Calculated properties

reaction Rh(EtCp)(cod)* → Rh(cyclo[CH2CH2CHCHCH2CHCHCH])(EtCp)* + H* on Rh(211) precovered with 7.9 NH per nm², 1.78 nm² cell, cod: 1,5-cyclooctadiene by harmonic transition-state theory on optB88-vdW//rev-vdW-DF2 (remark: the same calculation in rev-vdW-DF2 missed its lab check on clean surfaces' barriers; may be too fast, as any rise to the separated fragments isn't counted) → log10 of the forward rate constant in s⁻¹ (200 °C) 2.6, log10 of the forward rate constant in s⁻¹ (300 °C) 4.3, log10 of the forward rate constant in s⁻¹ (400 °C) 5.6